According to r²SCAN with HSE06 band edges, a F interstitial in AcSF [P4/nmm] has a trap level E<sub>t</sub> − E<sub>v</sub> (+/−) of 1.54 eV and a trap depth E<sub>c</sub> − E<sub>t</sub> (+/−) of 1.38 eV.
According to r²SCAN with HSE06 band edges, a vacancy on the Sr sublattice in Sr<sub>3</sub>Sc<sub>2</sub>O<sub>6</sub> [I4/mmm] (atomic position 4e: 0, 0, 0.18) (remark: further charges may be stable) has an emission FWHM at 300 K for electron capture in charge state -1 of 0.60 eV.
At the r²SCAN with HSE06 band edges level, Mg on Sc's site in NH4ScAs2O7 [P21/c] (remark: further charges may be stable; The perfect crystal gains by a distortion that a defect or a carrier set off in another calculation, so it is probably unstable at 0 K, and these numbers are for the undistorted form) shows a trap level E<sub>t</sub> − E<sub>v</sub> (0/−) of 1.72 eV and a trap depth E<sub>c</sub> − E<sub>t</sub> (0/−) of 4.17 eV.
According to HSE06, a Cd interstitial in KCdSb [P4/nmm] (remark: further charges may be stable) has a trap level E<sub>t</sub> − E<sub>v</sub> (+/0) of 0.30 eV and a trap depth E<sub>c</sub> − E<sub>t</sub> (+/0) of 0.07 eV.